With DD-r2SCANH, we obtain for MgB2O4 (Pbcn, No. 60) a calculated E_gap of 9.4 eV.

Calculations on LiIn3Sb2Te2 (P-4m2, No. 115) with r2SCAN+rVV10 yield an atomic volume of 34 Å³ per atom.